First-principles data

Compound & Space group & Method & Result \\
\hline
Ba3Au2Sn4 & C2/m, #12 & r²SCAN & worst-axis ρ_0λ 98.9 ×10⁻¹⁶ Ω m² \\
BaLa2CdO5 & I4/mcm & r²SCAN & r2SCAN band gap before spin-orbit correction 3.29 eV \\
Li4RhO4 & P-1, #2 & r²SCAN & effective mass of holes at an angle of 26° to [10−1] 2.2 m0; effective mass of holes at an angle of 12° to [101] 4.6 m0 \\
IrSi64 & P-43m, #215 & r²SCAN & Fermi-level density of states 0.12 per eV per atom \\